Relaxed structures from a DFT study of a free-standing 0.64 nm diameter [110] nanowire of Mo3Al (Pm-3n); 15 atoms per repeat

They can include metastable forms, forms that only their symmetry keeps from distorting, and reference structures, such as a clean host or a free molecule. Many lattices were held, and may come from another functional.

A wire (4 Al and 11 Mo atoms), relaxed in PBEsol:
15
Lattice="7.0005 0 0 0 16.8 0 0 -8.4 14.5492" pbc="T F F"
Mo 5.265 3.839 4.902
Al 3.437 6.003 5.798
Mo 4.631 1.952 6.018
Al 0.243 2.411 6.029
Mo 2.734 3.506 6.14
Mo 0.779 5.012 6.227
Mo 5.979 6.643 6.368
Mo 5.248 4.322 7.273
Mo 4.517 6.636 8.198
Mo 2.716 5.004 8.327
Mo 0.759 3.499 8.406
Mo 5.862 1.946 8.518
Al 3.25 2.403 8.511
Al 0.059 5.994 8.762
Mo 5.229 3.83 9.642

A wire (4 Al and 11 Mo atoms), relaxed in PBEsol:
15
Lattice="7.0005 0 0 0 16.8 0 0 -8.4 14.5492" pbc="T F F"
Mo 5.25 4.2 4.926
Al 0.123 2.45 5.896
Al 3.378 5.95 5.896
Mo 4.505 1.878 6.229
Mo 2.737 3.409 6.168
Mo 0.763 4.991 6.168
Mo 5.996 6.522 6.229
Mo 5.25 4.2 7.275
Mo 5.996 1.878 8.32
Mo 4.505 6.522 8.32
Mo 0.763 3.409 8.381
Mo 2.737 4.991 8.381
Al 3.378 2.45 8.653
Al 0.123 5.95 8.653
Mo 5.25 4.2 9.623

A wire (4 Al and 11 Mo atoms, spin-polarized), relaxed in r2SCAN:
15
Lattice="7.0005 0 0 0 16.8 0 0 -8.4 14.5492" pbc="T F F"
Mo 5.252 3.82 4.885
Al 3.442 6.002 5.785
Mo 4.624 1.924 6
Al 0.23 2.418 6.025
Mo 2.726 3.488 6.131
Mo 0.794 5.032 6.228
Mo 5.981 6.68 6.375
Mo 5.248 4.328 7.275
Mo 4.515 6.675 8.189
Mo 2.701 5.026 8.327
Mo 0.769 3.481 8.414
Mo 5.871 1.917 8.535
Al 3.264 2.411 8.513
Al 0.052 5.993 8.775
Mo 5.242 3.806 9.661
